- LaTi₃ (P-6m2): DFT-PBEsol ρ0 × λ (∥ c) 22.21 10⁻¹⁶ Ω m²
- ordered Cd₀.₂Hg₀.₄Zn₀.₄O (R3m): r2SCAN+rVV10 calculated band-gap energy 0.0 eV